crystal  space group  functional  transverse elastic wave velocity in the polycrystal [km/s]  ΘD (elastic) [K]
fergusonite YNbO4  C2/c  DFT-r2SCAN  3.388  489.0